According to r2SCAN+rVV10, an N atom (in C8H18MoN2; bonded to C and Mo; accepting an H bond from O; one of 2 alike) of the adsorbed product of the step O-Mo(NtBu)2(NMe2)* + H → O-Mo(NtBu)2* + HNMe2 (earlier: Mo(NtBu)2(NMe2)2 binds at O-H and loses NMe2 as HNMe2) on SiO₂(101) (α-cristobalite, single SiOH: 4.9 nm⁻²) (coverage 0.61 per nm²) (remark: the product may have lower forms) has a length of the N–C bond of 1.45 Å, a length of the N–Mo bond of 1.78 Å, a H···A contact length of the accepted hydrogen bond (D = O) of 1.80 Å and a perpendicular height above the outermost heavy atom of the adsorbate-free substrate of 1.7 Å.

According to r2SCAN+rVV10, an N atom (in C4H12N2Si; bonded to 2 C and Si) of reacted SiH2(NMe2)2 (split into C4H13N2Si (on Ru) and H (on Ru)) on adsorbate-free Ru(0001) (coverage 0.99 per nm²) (remark: other products may be lower) has a length of the N–C bond of 1.46 Å, a length of the N–Si bond of 1.73 Å and a perpendicular height above the outermost heavy atom of the adsorbate-free substrate of 3.4 Å.